Computed values

* HfRhAs, thin film exposing the (101̄0) face, about 11 Å thick, orientation given in the ordered crystal's axes, with titanium in place of the outermost hafnium: HSE06 work function 3.67 eV